Simulation summary

Task: estimate the PET-OMat-S (machine-learned potential) result for NiCo2Fe3 [P4/mmm].
Answer: minimum optical phonon frequency ω_min at the Γ point (imaginary modes negative) 138.0 1/cm

Task: estimate the LDA result for NbCrS4 [Cmmm].
Answer: DOS near EF (about ±0.2 eV) 0.562 states/eV per atom, spin polarization near the Fermi level 16.12 % and maximum atom-resolved spin moment 1.761 μ_B

Task: estimate the PBE result for Cd7ZnSe8 [P3m1].
Answer: harmonic mean of the directional hole effective masses 0.179 m₀

Q: What does optB86b-vdW+U give for Li4TaBiV2O12 [R3] (+1.6% biaxial strain in the (0001) plane) (remark: doubtful: it includes the strain energy of another functional's geometry)?
A: The energy difference ΔE with respect to the unstrained lattice is 2.087 meV atom⁻¹.